Calculated properties

compound & case & method & remark & result \\
\hline
hexagonal molybdenum disilicide & substitutional iodine impurity at the silicon site, chemical potentials referenced to the elemental phases & r2SCAN with HSE06 band edges & an unsure finite-size correction; not checked against measurements & energy of defect formation with the Fermi level at the gap centre 7.47 eV; equilibrium charge state for a mid-gap Fermi level 3 e \\
Ti self-diffusion along the (10-12)[1-210] symmetric tilt grain boundary in hcp Ti & - & GGA-PBEsol & the same calculation in r2SCAN missed its lab check; not relaxed in its magnetic state & sum of migration energy along [10-1-1] and any defect formation energy 1.89 eV; activation energy difference relative to bulk diffusion, along the easiest direction -0.93 eV \\
gaseous WO(OMe)⁺ & cation of: methoxooxotungsten & ωB97M-V//ωB97X-D3(BJ) & a ground state's spin is unsure & multiplicity of the most stable spin state 3 \\
SiIN(C(CH3)(NCH(CH3)2))(CH(CH3)2)/NiSi(111) (Ni/Si-terminated) & - & rev-vdW-DF2 & the surface itself rearranges & internal N-Si bond length of the adsorbate 1.90 Å; internal Si-I bond length of the adsorbate 2.55 Å \\
wurtzite zinc oxide & substitutional titanium impurity at the zinc site & DD-RSH-CAM & - & dNN(Ti–O) at q = +2 1.82 Å; Δr(Ti) from the lattice site, q = +2 0.01 Å; dNN(Ti–O) at q = +1 1.91 Å; Δr(Ti) from the lattice site, q = +1 0.06 Å \\
CHCCHCHC* dissociation to CCHCHC* + CH* on NbSi2(10-12)-Si & - & RPBE//rev-vdW-DF2 & not checked against measurements & reaction energy relative to isolated adsorbed species, without coadsorbate interactions -0.30 eV \\
reaction cyclo[C(CH2)CCCHCH]* → CH2C(C)CHCHC* on Sc/Si-terminated ScSi(010) (axes c < a < b) & - & harmonic transition-state theory on rev-vdW-DF2 & this method missed its lab check on barriers & decadic logarithm of the forward rate coefficient in s⁻¹ at 200 °C 2.6; decadic logarithm of the forward rate coefficient in s⁻¹ at 300 °C 4.5; decadic logarithm of the forward rate coefficient in s⁻¹ at 400 °C 5.8; log10 kr (s⁻¹) for the reverse reaction at 300 °C 8.8 \\
gaseous BCl2(OiPr) & name: dichloro(isopropoxy)borane & CCSD(T)//ωB97X-D3(BJ) & not checked against measurements; the ion is at best metastable & anion vertical detachment energy 1.21 eV \\
antipolar orthorhombic HfO2 (Pbca) with 3.12 cat.% La, 3.12 cat.% Sc and charge-compensating oxygen vacancies (1.56% of O sites) & fully relaxed, single Hf30LaScO63 SQS & GGA-PBEsol & not checked against measurements & energy relative to the polar orthorhombic Pca2_1 phase -15.3 meV per formula unit \\
amorphous In-Ga-Zn oxide (In:Ga:Zn = 4:1:1) & O atom (of a hydroxyl; neighbours In at 2.06 Å (which has 5 O), In at 2.12 Å (6 O); H at 0.974 Å; 0.97 Å from the defect) at interstitial H (charge -1; as a hydroxyl; nearest metals Zn at 2.2 Å, In at 2.4 Å, In at 2.6 Å, Ga at 2.7 Å and Zn at 3.2 Å) & LAK on r2SCAN geometries & such values missed their lab check; a learned potential made the glass; the structure isn't a minimum in HSE06; metals trap two of the electrons, and in HSE06 such forms are almost never as stable as charge +1; includes a lasting rearrangement of the glass & nuclear quadrupole coupling constant C_Q of ¹⁷O 6.62 MHz; asymmetry parameter η of the electric field gradient tensor 0.82 \\
gas-phase reaction SiMe3(NMe2) → SiMe3 + NMe2 & - & CCSD(T)//PBE0-D3(BJ) & not checked against measurements & bond dissociation enthalpy at 298 K 399.9 kJ/mol \\
single gas-phase pair of neutral Sc and Cu atoms & lowest-energy spin-unrestricted solution found & scalar-relativistic MP2 & unlike r2SCAN's & excess of α over β electrons at an interatomic distance of 1.8 Å 0.00; excess of α over β electrons at an interatomic distance of 2 Å 0.00; excess of α over β electrons at an interatomic distance of 2.2 Å 0.00 \\